Calculated properties

DFT-PBEsol gives chalcopyrite MgSiP2 in I-42d (-2% uniaxial strain along [110]) (remark: doubtful) a static permittivity of 11.3.
DFT-r2SCAN predicts that ScLuAs2O8 in I-4m2 (+3% shear, axes [001] and [100]) has a static permittivity of 11.6.
DFT-PBEsol gives Ba6S5Te in C2/m (+2.25% shear strain between [001] and [010]) a static permittivity of 15.9.
DFT (LDA) gives wurtzite beryllia (-2% (10-10) biaxial strain) a static permittivity of 6.6. When unstrained BeO (P63mc) is measured, the static permittivity is 6.9 (ceramic, at 1 MHz).
DFT-PBEsol predicts that the yttrium aluminum phosphide YAlP2 in P3m1 has a static permittivity of 12.5.
DFT-r2SCAN predicts that the francium potassium fluoride FrKF2 in R-3m has a static permittivity of 7.9.
DFT-PBEsol gives SnZnNa2Se3S in Cm (remark: doubtful) a static permittivity of 8.3.
DFT-PBEsol predicts that the strontium calcium bismuth sulfide Sr2Ca2Bi2S in I4/mmm (remark: doubtful) has a static permittivity of 29.9.
DFT-PBEsol predicts that the rhodium aluminum sulfide RhAl3S6 in R-3 (uniaxially strained by +0.8% along [0001]) (remark: doubtful) has a static permittivity of 17.1.
DFT-PBEsol gives the lutetium aluminum gallium nitride LuAl2Ga2N5 in R3m a static permittivity of 10.6.
DFT-r2SCAN gives the potassium strontium indium bromide KSr2InBr6 in R3 a static permittivity of 8.6.
DFT-PBEsol predicts that ordered Ba0.5Sr0.5MgSe0.5S1.5 in Pmm2 has a static permittivity of 18.7.
DFT-PBEsol gives the strontium titanium lead oxide Sr2TiPbO6 in C2/m a static permittivity of 45.4.
DFT-PBEsol gives Pd2K4S5O in Cm (remark: doubtful) a static permittivity of 19.0.
DFT-r2SCAN predicts that the potassium copper phosphide K3Cu3P2 in R-3m has a static permittivity of 10.9.
DFT-PBEsol predicts that anatase-type zirconium dioxide has a static permittivity of 15.6. Experimentally, ZrO2 (phase not stated) has a static permittivity of 25 (gate dielectric).